Simulation summary

With LDA, we obtain for Hf3C2 (P-3m1) (same cell size and shape as Sc3C2) an average DOS within approximately ±0.2 eV of the Fermi level of 0.546 states/eV per atom.